DFT results

PtPd6Au in No. 225 was studied in HSE (remark: without LO-TO splitting), where its highest-frequency Γ mode without LO–TO splitting equals 222 1/cm.